Calculated properties

orthorhombic manganese tribromide (space group Fddd, #70)
functional: r2SCAN+rVV10
density ρ: 4.55 g cm⁻³
E_hull (compound itself excluded from the hull): 15 meV/atom
cohesive energy: 2.90 eV per atom

tetragonal Al36Fe17 (space group P4/mmm, #123), no spin
functional: DFT (r2SCAN)
density ρ: 4.74 g cm⁻³
cohesive energy: 4.16 eV per atom
DOS(EF): 0.176 per eV per atom

Dy3Rh4Ge13 (space group Pm-3n)
functional: DFT (r2SCAN)
V/N: 17.9 Å3/atom

GaAl2Sb3 (space group Cc)
functional: r2SCAN+rVV10
modulus of rigidity (G): 33 GPa
Young's modulus: 83 GPa

monoclinic O6SbWY (space group P2/c, #13), (0 1 2) slab
functional: DFT (r2SCAN)
surface energy γ: 0.63 J/m^2

Ba2HgTe2 (space group P4/nmm)
functional: r2SCAN+rVV10
enthalpy of formation: -1.62 eV per atom

triclinic Br18Cs6InPb5 (space group P-1, #2), (1 0 -1) slab
functional: r2SCAN+rVV10
remark: perhaps lowered by a distortion
surface energy γ: 0.26 J/m^2

tetragonal BaGaO2PtSr (space group P4/nmm, #129), (0 0 1) slab
functional: DFT (r2SCAN)
workfunction: 1.67 eV